Calculations on the (103) surface of HgZnS2 (I-42d) with r²SCAN+rVV10 yield a surface energy per unit area of 0.63 J m-2.
With r2SCAN meta-GGA, we obtain for ordered ZnSn0.5Ge0.5P2(100) surface (I-4, tetragonal) a surface energy per unit area of 0.88 J m-2.
Calculations on Ti2TcO6(110) surface (Pnnm, orthorhombic) with r2SCAN meta-GGA yield a surface energy per unit area of 1.16 J m-2.
With r²SCAN+U, we obtain for CrWF6(10-11) surface (R32, rhombohedral) a surface energy per unit area of 0.99 J m-2.